Computed values

[DFT (PBEsol)] lone cobalt adatom on a pseudomorphic Pt monolayer film on Ru(0001) (remark: not checked against measurements; the added element's arrangement is assumed): ΔE_hop, easy direction = 0.106 eV
[r2SCAN+rVV10] one adsorbed F atom on an Cu(110) substrate (remark: this method missed its lab check on barriers): ΔE_hop, easy direction = 0.364 eV